Relaxed structures from a DFT study of the gas-phase reaction Al(CH3CH(CH3)O)(CH3)2 + Si(NH2)(OSiH3)3 → Al(NHSi(OSiH3)3)(CH3)2 + CH3CH(CH3)OH; second reactant: a molecular model of an amino group on oxide, surface modeled: silicon oxynitride

They can include metastable forms and fragments. Learned potentials proposed many of the starting structures.

A free molecule (1 Al, 2 C, 16 H, 1 N, 3 O and 4 Si atoms, singlet), relaxed in ωB97X-D3(BJ):
27
pbc="F F F"
Al -1.001 -1.093 0.336
C -2.77 -0.298 0.613
H -3.392 -0.346 -0.299
H -3.331 -0.836 1.397
H -2.718 0.758 0.928
C -0.837 -2.848 -0.512
H -1.482 -2.935 -1.404
H -1.14 -3.658 0.174
H 0.197 -3.066 -0.828
N 0.405 -0.536 1.431
H 0.78 -0.879 2.297
Si 1.114 0.525 0.367
O -0.065 0.249 -0.836
Si -0.748 1.26 -1.975
H -1.708 0.438 -2.743
H -1.438 2.381 -1.297
H 0.335 1.772 -2.845
O 1.103 2.116 0.686
Si 0.24 2.999 1.782
H -1.214 2.769 1.596
H 0.555 4.427 1.544
H 0.631 2.619 3.162
O 2.575 0.201 -0.251
Si 3.309 -1.198 -0.722
H 2.517 -1.843 -1.8
H 3.427 -2.128 0.429
H 4.657 -0.848 -1.228
